Simulation summary

According to HSE06-D3(BJ)//r²SCAN+rVV10, the reaction N-[C3H7Cl2Si]* + HfCp(NMe2)3 → N-Hf(C5H5)(NMe2)2* + [C3H7Cl2Si]NMe2 (HfCp(NMe2)3 = (cyclopentadienyl)tris(dimethylamido)hafnium) at a full inhibitor layer of trichloro(propyl)silane (bound by Si(nPr)Cl3 + H* → SiC3H7Cl2* + HCl; 2.6 per nm²), less one molecule per cell, on amorphous Si3N4 with 4.3 NH2 and 4.3 NH per 100 Å² of surface (1.16 nm² cell) (remark: not checked against measurements; from a constrained structure, not a true saddle; its edge-sharing tetrahedra may be unusually reactive; one patch of a glass that a learned potential made; the slab has a lower form) has a ΔETS (vs. separated reactants) of 3.07 eV and an Ea from the adsorbed state of 3.86 eV.
At the r²SCAN+rVV10 level, the reaction O-[C3H9Si]* + Ru(EtCp)(dmpd) → O-Ru(EtCp)* + [C3H9Si]dmpd (Ru(EtCp)(dmpd) = (2,4-dimethylpentadienyl)(ethylcyclopentadienyl)ruthenium) at a full inhibitor layer of (dimethylamino)trimethylsilane (bound by SiMe3(NMe2) + H* → SiC3H9* + C2H7N; 2.8 per nm²) on a-SiO2 slab with 4.1 surface OH per nm² (1.45 nm² cell) (remark: not checked against measurements; from a constrained structure, not a true saddle; one patch of a glass that a learned potential made; the slab has a lower form) shows a ΔETS (vs. separated reactants) of 3.40 eV and an Ea from the adsorbed state of 3.99 eV.
According to PBE0-D3(BJ) on r²SCAN+rVV10 geometries, the reaction B-C + NH3 → B-NH2 + H-C of one molecule with one B-C bond in non-crystalline SiBCN with 8 atom % H (represented by Si28B24N54C8H10) (mean over 3 typical bonds) (remark: barely checked against measurements; the glass is a bond-switching model; this glass's gap and easiest reactions may be those of defects; probably about 0.2 eV too low, to judge by coupled cluster on molecules) has a transition-state energy relative to the gas-phase molecule and pristine glass of 1.75 eV.
At the r²SCAN+rVV10 level, the reaction O-[C6H11]* + MoO2Cl2 → O-MoOCl2(O[C6H11])* at a full inhibitor layer of 3-hexyne (bound by hexyne + H* → C6H11*; 2.7 per nm²) on a-TiO2 slab with 4.1 surface OH per nm² (1.46 nm² cell) (remark: not checked against measurements; an unconfirmed saddle; one patch of a glass that a learned potential made) shows a ΔETS (vs. separated reactants) of 0.24 eV and an Ea from the adsorbed state of 0.99 eV.
At the rev-vdW-DF2//r²SCAN+rVV10 level, the reaction SiH2(g) + CH3* → CH2(SiH3)* (insertion in a surface bond) at a surface C atom on otherwise H-covered 4H-SiC(000-1) (a neighbouring C bears H, 0.98 nm² cell) (remark: not checked against measurements; a structure isn't fully relaxed) shows a relative energy of the transition state (zero = separated reactants) of 0.26 eV.
According to rev-vdW-DF2 on r²SCAN+rVV10 geometries, the reaction Si-O + H2O → Si-OH + H-O of one molecule with one Si-O bond in organosilicate glass (SiCOH) with CH3/Si = 1 (Si22C22O33H66 model) (at one 1.63 Å bond picked as typical, with the attacked Si bonded to 3 O and 1 C, and the leaving O to 2 Si at an angle of 148° to the bond) (remark: barely checked against measurements; the glass is a bond-switching model; probably about 0.2 eV too low, to judge by coupled cluster on molecules) has a transition-state energy relative to the gas-phase molecule and pristine glass of 1.39 eV and a barrier height from the molecule's lowest-energy configuration adjacent to the bond of 1.59 eV.
At the r²SCAN+rVV10 level, the reaction [C2H5O]* + Ru(EtCp)(dmpd) → dmpd* + [C2H5O]Ru(EtCp) (Ru(EtCp)(dmpd) = (2,4-dimethylpentadienyl)(ethylcyclopentadienyl)ruthenium) at a full inhibitor layer of ethanol (bound by EtOH → C2H5O* + ½ H2; 6.7 per nm²), less one molecule per cell, on clean TiN(100) surface (1.78 nm² cell) (remark: not checked against measurements; from a constrained structure, not a true saddle) shows a ΔETS (vs. separated reactants) of 4.78 eV and an Ea from the adsorbed state of 5.49 eV.
At the optB88-vdW//r²SCAN+rVV10 level, the reaction Mo(CO)6 → Mo(CO)5* + CO at a full inhibitor layer of benzotriazole (bound by benzotriazole + OH* → C6H4N3* + H2O; 3.6 per nm²), less one molecule per cell, on a-Al2O3 slab with 7.2 surface OH per nm² (1.11 nm² cell) (remark: not checked against measurements; one patch of a glass that a learned potential made; the slab has a lower form) shows a ΔETS (vs. separated reactants) of 0.46 eV, an Ea from the adsorbed state of 1.48 eV, an energy of the adsorbed products relative to the separated reactants of 0.48 eV and an energy of the separated products relative to the separated reactants of 0.52 eV.
According to rev-vdW-DF2 on r²SCAN+rVV10 geometries, the reaction Si-CH3 + H2 → Si-H + CH4 of one molecule with one Si-CH3 bond in hydrogenated amorphous silicon carbide (SiC:H) with 42% H (modelled as Si40C44H60) (at one 1.88 Å bond picked as typical, with the attacked Si bonded to 4 C, and the leaving C to 3 H and 1 Si at angles of 109°, 112° and 113° to the bond) (remark: barely checked against measurements; the glass is a bond-switching model; other bonds change too; probably about 0.2 eV too low, to judge by coupled cluster on molecules) has a transition-state energy relative to the gas-phase molecule and pristine glass of 2.87 eV and a barrier height from the molecule's lowest-energy configuration adjacent to the bond of 2.65 eV.
According to rev-vdW-DF2//r²SCAN+rVV10, the reaction HfCp(NMe2)3 → C11H22HfN3* + H* (by C-H scission; HfCp(NMe2)3 = (cyclopentadienyl)tris(dimethylamido)hafnium) at a full inhibitor layer of hexanethiol (bound by HexSH → C6H13S* + ½ H2; 5.7 per nm²) on Ru(0001) (clean surface) (1.57 nm² cell) (remark: not checked against measurements; from a constrained structure, not a true saddle; the inhibitors move aside, over an unknown barrier) has a ΔETS (vs. separated reactants) of 7.77 eV, an Ea from the adsorbed state of 8.18 eV and a TS energy on the inhibited surface relative to that on the uninhibited surface, each at its best site of 10.10 eV.
According to rev-vdW-DF2//r²SCAN+rVV10, the reaction O-[C5H13O2Si]* + Ru(EtCp)2 → O-Ru(EtCp)* + [C5H13O2Si]EtCp (Ru(EtCp)2 = bis(ethylcyclopentadienyl)ruthenium) at a full inhibitor layer of trimethoxy(propyl)silane (bound by Si(nPr)(OMe)3 + H* → SiC5H13O2* + CH4O; 2.0 per nm²) on amorphous WO3 with 4.1 OH per nm² (a model of tungsten's native oxide) (1.46 nm² cell) (remark: not checked against measurements; a structure isn't fully relaxed; from a constrained structure, not a true saddle; one patch of a glass that a learned potential made) has a ΔETS (vs. separated reactants) of 5.14 eV and an Ea from the adsorbed state of 5.90 eV.
At the rev-vdW-DF2//r²SCAN+rVV10 level, the reaction O-H* + WCl5 → O-WCl4* + HCl on a-HfO2 slab with 6.7 surface OH per nm² (1.19 nm² cell) (remark: r2SCAN+rVV10 missed its lab check on barriers; a higher saddle may lie on the way; one patch of a glass that a learned potential made; other bonds change too; the saddle may be that of another motion) shows a ΔETS (vs. separated reactants) of -1.77 eV.